DFT results

HSE06 run on scandium tin tantalum oxide (ScSn2TaO6) (space group P4/mmm) finished: computed band gap = 2.44 eV